Calculated properties

Within LDA, ordered LiIn₂BiSe₀.₅S₁.₅ in C2, No. 5 (remark: doubtful: it includes the strain energy of another functional's geometry) is found to have a mixing enthalpy with respect to I4̄m2 LiIn₂BiSe₂ and I4̄m2 LiIn₂BiS₂ of 0.370 meV per atom.